{"formula": "CaBaAsF", "sg": "P4/nmm", "case": "start: HSE06", "xc": "derived from G₀W₀@HSE06", "band gap increase from HSE06 to G0W0 [eV]": 0.80}
{"formula": "CrRbS2", "sg": "R-3m", "case": "start: HSE06", "xc": "derived from spin-polarised G₀W₀@HSE06", "band gap increase from HSE06 to G0W0 [eV]": 0.79}
{"formula": "ZnNaP", "sg": "P4/nmm", "case": "start: HSE06", "xc": "derived from G₀W₀@HSE06", "band gap increase from HSE06 to G0W0 [eV]": 0.42}
{"formula": "PbV2O6", "sg": "Pnma", "xc": "derived from G₀W₀@HSE06", "band gap increase from HSE06 to G0W0 [eV]": 0.58}
{"formula": "GaKH2", "sg": "Cmcm", "xc": "derived from G₀W₀@HSE06", "band gap increase from HSE06 to G0W0 [eV]": 0.68}
{"formula": "CrO2H2", "sg": "C2/m", "case": "start: HSE06", "xc": "derived from spin-polarised G₀W₀@HSE06", "band gap increase from HSE06 to G0W0 [eV]": 1.23}
{"formula": "PtK2C2", "sg": "P-3m1", "xc": "derived from G₀W₀@HSE06", "band gap increase from HSE06 to G0W0 [eV]": 0.89}
{"formula": "KSbO3", "sg": "Fd-3m", "xc": "derived from G₀W₀@HSE06", "band gap increase from HSE06 to G0W0 [eV]": 1.24}
{"formula": "PtBaF6", "sg": "R-3", "xc": "derived from G₀W₀@HSE06", "band gap increase from HSE06 to G0W0 [eV]": 2.51}
{"formula": "BiBaF6", "sg": "P-1", "xc": "derived from G₀W₀@HSE06", "band gap increase from HSE06 to G0W0 [eV]": 1.97}
{"formula": "cotunnite-type CaH2", "sg": "Pnma", "xc": "derived from G₀W₀@HSE06", "band gap increase from HSE06 to G0W0 [eV]": 1.34}
{"formula": "Li2O", "sg": "Fm-3m", "xc": "derived from G₀W₀@HSE06", "band gap increase from HSE06 to G0W0 [eV]": 1.99}
{"formula": "CdYNaO3", "sg": "C2/m", "case": "start: HSE06", "xc": "derived from G₀W₀@HSE06", "band gap increase from HSE06 to G0W0 [eV]": 0.84}
{"formula": "Ba4SbCl5", "sg": "Immm", "xc": "derived from G₀W₀@HSE06", "band gap increase from HSE06 to G0W0 [eV]": 0.94}
{"formula": "TaBi4O8Cl", "sg": "P4/mmm", "xc": "derived from G₀W₀@HSE06", "band gap increase from HSE06 to G0W0 [eV]": 0.32}
{"formula": "TlTeBrF6", "sg": "R3m", "case": "start: HSE06", "xc": "derived from G₀W₀@HSE06", "band gap increase from HSE06 to G0W0 [eV]": 1.77}